First-principles data

SrZnOSe in P212121; DFT-r2SCAN; 3d orbital population per Zn atom (occupied states) 9.9; mean energy of the filled zinc 3d states measured from the valence band edge -5.71 eV; 2p orbital population per O atom (occupied states) 5.4; mean energy of the filled oxygen 2p states measured from the valence band edge -2.45 eV; 4p orbital population per Se atom (occupied states) 5.3; mean energy of the filled selenium 4p states measured from the valence band edge -1.46 eV
CdSnGeAsP in P1, #1; DFT-r2SCAN; 4s orbital population per Ge atom (occupied states) 1.6; centroid of the occupied Ge 4s PDOS (EF = 0) -8.73 eV; 4p orbital population per Ge atom (occupied states) 2.6; centroid of the occupied Ge 4p PDOS (EF = 0) -4.10 eV; 4s orbital population per As atom (occupied states) 1.6; centroid of the occupied As 4s PDOS (EF = 0) -11.27 eV
K2PdRh2O6 in C2/m; DFT-r2SCAN; 2p orbital population per O atom (occupied states) 4.9; mean energy of the filled oxygen 2p states measured from the valence band edge -4.19 eV
La5NiTe2 in Pbam, #55; r2SCAN+rVV10; 5d orbital population per La atom (occupied states) 2.3; centroid of the occupied La 5d PDOS (EF = 0) -1.76 eV; 4f orbital population per La atom (occupied states) 0.2; centroid of the occupied La 4f PDOS (EF = 0) -1.53 eV; 3d orbital population per Ni atom (occupied states) 8.7; centroid of the occupied Ni 3d PDOS (EF = 0) -2.32 eV
Pd2AuIn in Pmma; DFT-r2SCAN; 4d orbital population per Pd atom (occupied states) 9.4; centroid of the occupied Pd 4d PDOS (EF = 0) -2.87 eV; 5d orbital population per Au atom (occupied states) 9.7; centroid of the occupied Au 5d PDOS (EF = 0) -4.41 eV; 5s orbital population per In atom (occupied states) 1.1; centroid of the occupied In 5s PDOS (EF = 0) -6.53 eV
Sr2Zn3SnGe4 in P-4m2; DFT-r2SCAN; 4s orbital population per Ge atom (occupied states) 1.7; centroid of the occupied Ge 4s PDOS (EF = 0) -8.59 eV; 4p orbital population per Ge atom (occupied states) 3.6; centroid of the occupied Ge 4p PDOS (EF = 0) -3.02 eV
Y3NiPt2Sn3 in P-62m, #189; DFT-r2SCAN; 4d orbital population per Y atom (occupied states) 2.1; centroid of the occupied Y 4d PDOS (EF = 0) -2.79 eV; 3d orbital population per Ni atom (occupied states) 8.9; centroid of the occupied Ni 3d PDOS (EF = 0) -2.11 eV; 5d orbital population per Pt atom (occupied states) 9.0; centroid of the occupied Pt 5d PDOS (EF = 0) -3.58 eV
Gd4Ni13C4 in Cmmm; DFT-r2SCAN; 5d orbital population per Gd atom (occupied states) 2.3; centroid of the occupied Gd 5d PDOS (EF = 0) -2.93 eV; 4f orbital population per Gd atom (occupied states) 7.1; centroid of the occupied Gd 4f PDOS (EF = 0) -4.88 eV; 3d orbital population per Ni atom (occupied states) 8.8; centroid of the occupied Ni 3d PDOS (EF = 0) -2.14 eV
FeZn13 in C2/m; DFT-r2SCAN; 3d orbital population per Fe atom (occupied states) 7.2; centroid of the occupied Fe 3d PDOS (EF = 0) -2.13 eV; 3d orbital population per Zn atom (occupied states) 10; centroid of the occupied Zn 3d PDOS (EF = 0) -7.94 eV
Mg3Mn3O4(BO3)2 in P1, #1; r2SCAN+U; 3d orbital population per Mn atom (occupied states) 5.0; mean energy of the filled manganese 3d states measured from the valence band edge -3.78 eV; 2p orbital population per B atom (occupied states) 1.0; mean energy of the filled boron 2p states measured from the valence band edge -6.24 eV; 2p orbital population per O atom (occupied states) 5.2; mean energy of the filled oxygen 2p states measured from the valence band edge -4.40 eV
Y2NiRh in P4/mmm, #123; DFT-r2SCAN; 4d orbital population per Y atom (occupied states) 2.1; centroid of the occupied Y 4d PDOS (EF = 0) -2.35 eV; 3d orbital population per Ni atom (occupied states) 8.9; centroid of the occupied Ni 3d PDOS (EF = 0) -1.72 eV; 4d orbital population per Rh atom (occupied states) 8.4; centroid of the occupied Rh 4d PDOS (EF = 0) -2.52 eV
BaAg2SnTe4 in I222, #23; r2SCAN+rVV10; 5p orbital population per Sn atom (occupied states) 2.3; 5s orbital population per Te atom (occupied states) 1.8; centroid of the occupied Te 5s PDOS (EF = 0) -11.58 eV; 5p orbital population per Te atom (occupied states) 4.7; centroid of the occupied Te 5p PDOS (EF = 0) -2.96 eV
DyRu2SiC in Cmcm, #63; DFT-r2SCAN; 5d orbital population per Dy atom (occupied states) 2.1; 4d orbital population per Ru atom (occupied states) 7.3; centroid of the occupied Ru 4d PDOS (EF = 0) -3.05 eV; 3p orbital population per Si atom (occupied states) 2.8; centroid of the occupied Si 3p PDOS (EF = 0) -3.74 eV; 2p orbital population per C atom (occupied states) 3.0
TlInGa2I8 in I-4m2, #119; r2SCAN+rVV10; 6s orbital population per Tl atom (occupied states) 2.0; mean energy of the filled thallium 6s states measured from the valence band edge -4.10 eV; 6p orbital population per Tl atom (occupied states) 1.0; 5s orbital population per In atom (occupied states) 1.9; mean energy of the filled indium 5s states measured from the valence band edge -2.45 eV; 5p orbital population per In atom (occupied states) 1.0
Ti3NiZn2 in P4mm, #99; DFT-r2SCAN; 3d orbital population per Ti atom (occupied states) 3.1; centroid of the occupied Ti 3d PDOS (EF = 0) -1.59 eV; 3d orbital population per Ni atom (occupied states) 8.9; centroid of the occupied Ni 3d PDOS (EF = 0) -2.33 eV; 3d orbital population per Zn atom (occupied states) 9.9; centroid of the occupied Zn 3d PDOS (EF = 0) -7.44 eV
Ba3PtAl10O20 in C2/m; DFT-r2SCAN; 5p orbital population per Ba atom (occupied states) 5.9; mean energy of the filled barium 5p states measured from the valence band edge -11.14 eV; 5d orbital population per Pt atom (occupied states) 7.7; mean energy of the filled platinum 5d states measured from the valence band edge -3.58 eV; 3p orbital population per Al atom (occupied states) 0.7; mean energy of the filled aluminum 3p states measured from the valence band edge -4.37 eV